Simulation summary

Rb4MnBr6 [R-3c]; r2SCAN+U+rVV10; electron effective mass in the ab plane: 0.40 m0; electron effective mass m$_{e}$* along the c direction: 0.37 m0
tetragonal TaPd$_{3}$Zn$_{2}$ [P4/mmm]; r2SCAN meta-GGA; plasma energy: 5.30 eV; RMS Fermi velocity: 6.46 ×10⁵ m/s; figure of merit ρ$_{0λ}$: 12.0 ×10⁻¹⁶ Ω m²; lowest Drude plasma frequency: 5.24 eV; ħω_p (max): 5.33 eV; product of bulk resistivity and mean free path (ρ$_{0λ}$) along the optimal axis: 11.5 ×10⁻¹⁶ Ω m²
monoclinic C$_{4}$H$_{18}$Ca$_{2}$Cl$_{4}$O$_{8}$ [P2$_{1}$/c]; r2SCAN+rVV10; NN H–O separation: 0.97 Å; NN H–C separation: 1.09 Å; NN H–Cl separation: 2.10 Å; NN Ca–O separation: 2.38 Å
Ba2AuZn3In4 [P-4m2]; r2SCAN meta-GGA; optical absorption per unit volume of a small spherical particle in water between 400 and 700 nm: 19 μm²/μm³; optical absorption per unit volume of a small spherical particle in water between 700 and 1350 nm: 5.8 μm²/μm³
tetragonal La$_{5}$Ag$_{4}$Zn [P4/mmm]; r2SCAN meta-GGA; La 5d electron count per atom (filled states): 2.3; mean energy of the filled lanthanum 5d states measured from the Fermi level: -1.67 eV; La 4f electron count per atom (filled states): 0.1; mean energy of the filled lanthanum 4f states measured from the Fermi level: -1.36 eV; Ag 4d electron count per atom (filled states): 9.7; mean energy of the filled silver 4d states measured from the Fermi level: -5.06 eV
triclinic AgPSe$_{4}$ [P$\bar{1}$]; r2SCAN+rVV10; bulk/shear modulus ratio: 2.03; longitudinal sound velocity v$_{L}$: 2.34 km/s; sound velocity v$_{T}$ (shear mode): 1.27 km/s; average speed of sound: 1.42 km/s; T$_{Debye}$: 139 K; minimum lattice thermal conductivity: 0.29 W/(m·K)
GdCoIn5 [P4/mmm]; r2SCAN meta-GGA; In 5s electron count per atom (filled states): 1.1; mean energy of the filled indium 5s states measured from the Fermi level: -5.80 eV; In 5p electron count per atom (filled states): 2.0; mean energy of the filled indium 5p states measured from the Fermi level: -3.33 eV
rhombohedral Mg$_{4}$PtZn$_{2}$ [R$\bar{3}$m]; r2SCAN meta-GGA; bulk resistivity times mean free path along the axis where the product is largest: 19.2 ×10⁻¹⁶ Ω m²
orthorhombic La$_{2}$NiCu$_{5}$ [Cmcm]; r2SCAN meta-GGA; ε″ (interband, 3 eV): 12; ε″ (interband, 5 eV): 5.3
monoclinic Y$_{2}$NiF$_{8}$ [C2/m]; r2SCAN+U; electron DOS mass m$_{de}$: 16 m0; conduction-band effective DOS at 300 K: 1.7e+21 cm^-3; ΔE to next CB (same spin): 0.23 eV; effective mass of holes: 37 m0; valence-band density-of-states effective mass: 22 m0; 300 K effective density of valence-band states N$_{V}$: 2.5e+21 cm^-3
cubic NaRa$_{2}$NpO$_{6}$ [Fm$\bar{3}$m]; HSE06 hybrid DFT; calculated smallest valence-to-conduction band separation at the same k-point: 3.12 eV; calculated E$_{g}$ (with SOC): 2.69 eV; calculated spin-orbit-corrected direct band-gap energy: 2.69 eV
NdCu2Ge2 [I4/mmm]; r2SCAN meta-GGA; magnitude of e²qQ/h at the Ge site: 31.9 MHz; highest zero-field quadrupole resonance frequency of the Ge nuclei: 5.31 MHz